Simulation summary

Formula  Symmetry  Theory  Remark  Result
Li5BiO5  C2/m  r2SCAN meta-GGA  has imaginary modes  frequency of the most unstable phonon mode -106 cm^-1; phonon cut-off frequency ν_max 751 cm^-1; frequency of the uppermost LO branch as q → 0 751 cm^-1
Sn3P2Se6  P-3  r2SCAN+rVV10  has imaginary modes  frequency of the most unstable phonon mode -20 cm^-1
SrAuScSe3  P21/m  r2SCAN meta-GGA  has imaginary modes  frequency of the most unstable phonon mode -15 cm^-1
Ba3InB9O18  P63/m  r2SCAN meta-GGA  has imaginary modes  frequency of the most unstable phonon mode -34 cm^-1; phonon cut-off frequency ν_max 1549 cm^-1
C12H26N6O8  P-1  r2SCAN+rVV10  has imaginary modes  frequency of the most unstable phonon mode -533 cm^-1; phonon cut-off frequency ν_max 3583 cm^-1; frequency of the uppermost LO branch as q → 0 3583 cm^-1
Ba3HfS5  I4/mcm  r2SCAN+rVV10  has imaginary modes  frequency of the most unstable phonon mode -49 cm^-1; phonon cut-off frequency ν_max 429 cm^-1; frequency of the uppermost LO branch as q → 0 429 cm^-1
Ti6Ga2N  P4/mmm  r2SCAN meta-GGA  has imaginary modes  frequency of the most unstable phonon mode -72 cm^-1; phonon cut-off frequency ν_max 645 cm^-1
BaAgCuSe2  Cmme  r2SCAN+rVV10  has imaginary modes  frequency of the most unstable phonon mode -41 cm^-1; phonon cut-off frequency ν_max 302 cm^-1; frequency of the uppermost LO branch as q → 0 302 cm^-1